1. monoclinic zirconium(IV) oxide, N–Ge complex (N_O–Ge_Zr), charge 0, spin 1/2, on the O site with 3 Zr at a mean 2.09 Å, about C1 symmetry, nucleus: Zr with 6 O at 2.05 to 2.31 Å and 1 N at 2.25 Å, 2.25 Å from the atom with the most spin: PBEsol on HSE06 geometries (remark: this charge is never the stable one; the isotropic part lacks core polarization) ⁹¹Zr anisotropic hyperfine coupling constant b (A∥ = a + 2b) 0.60 MHz
2. HfZrO4 (space group Pc), C on O's site next to Ti on Hf's site, polar orthorhombic phase, Hf and Zr in alternate (001) planes, charge +1, spin 1/2, on the O site with 2 Hf and 1 Zr at a mean 2.11 Å, about C1 symmetry, nucleus: Zr with 6 O at 2.03 to 2.28 Å and 1 C at 2.59 Å, 2.59 Å from the atom with the most spin: r2SCAN on HSE06 geometries (remark: hardly checked against measurements for such a metal; this charge is never the stable one; the isotropic part lacks core polarization; in a test radical the isotropic part was over 25% off the all-electron value) ⁹¹Zr anisotropic hyperfine coupling constant b (A∥ = a + 2b) -9.29 MHz